Computed values

crystal & symmetry & functional & result \\
\hline
CaPd$_{2}$Zn$_{2}$ & No. 139 & DFT (r2SCAN) & absorptive part of the interband relative permittivity at 0.5 eV 57; absorptive part of the interband relative permittivity at 0.75 eV 51; absorptive part of the interband relative permittivity at 1 eV 53; absorptive part of the interband relative permittivity at 1.25 eV 27; absorptive part of the interband relative permittivity at 1.5 eV 20; absorptive part of the interband relative permittivity at 2 eV 9.7 \\
Sr$_{5}$Sn$_{2}$Bi$_{6}$ & No. 55 & r2SCAN+rVV10 & volume 36.1 Å^3/atom \\
FePt$_{2}$Cu$_{3}$ & No. 70 & DFT (r2SCAN) & magnetic moment on the iron atom 3.28 μB; magnetic moment on the platinum atom 0.18 μB \\
orthorhombic-I HfO$_{2}$ & - & r2SCAN shifted to the HSE06 gap & E$_{onset}$ (direct absorption, α = 1/μm) 6.18 eV; calculated energy difference ΔE (absorption onset minus band gap) 0.21 eV; E$_{onset}$ (direct absorption, α = 10/μm) 6.74 eV; direct-transition absorption coefficient α(589 nm) 0.00 per μm; limiting efficiency of a 0.5-micrometre-thick solar cell based on the direct absorption spectrum 0.0 % \\
Sc4Rh7Si6 & Im-3m & DFT (r2SCAN) & electric field gradient V$_{zz}$ at Sc 6.21 ×10²¹ V/m²; electric field gradient asymmetry η at the scandium nucleus 0.00; magnitude of e²qQ/h at the Sc site 33.0 MHz; frequency of the uppermost Sc NQR line 7.08 MHz; electric field gradient V$_{zz}$ at Si 1.00 ×10²¹ V/m²; electric field gradient asymmetry η at the silicon nucleus 0.00 \\
La$_{2}$TaIr$_{4}$Ge$_{3}$ & No. 115 & DFT (r2SCAN) & DOS at the Fermi level (SOC included) 0.59 per eV per atom \\
α-Rb2Te & Pnma & r2SCAN+rVV10 & m$_{h}$* along b 3.3 m0; hole effective mass along the a axis 5.4 m0; effective mass of holes in the c direction 7.3 m0 \\
Ba$_{3}$Sb$_{2}$O$_{8}$ & No. 166 & DFT (r2SCAN) & single-crystal elastic constant C11 100 GPa; single-crystal elastic constant C12 41.8 GPa; single-crystal elastic constant C13 57.3 GPa; single-crystal elastic constant C33 177 GPa; single-crystal elastic constant C44 25.6 GPa; single-crystal elastic constant C14 -4.1 GPa \\